With DD-PBE0 on HSE06 geometries, we obtain for a zinc dopant on a lanthanum site (Zn(La)) in A-type lanthanum sesquioxide (charge 0, spin 1/2, about Cs symmetry, nucleus: La with 7 O at 2.34 to 2.80 Å, 2.8 Å from the atom with the most spin, mean of 2 alike) (remark: a lower, rearranged state exists; the isotropic part lacks core polarization) an isotropic ¹³⁹La hyperfine coupling a of -10.5 MHz and an axial ¹³⁹La hyperfine coupling b (A∥ = a + 2b) of -1.02 MHz.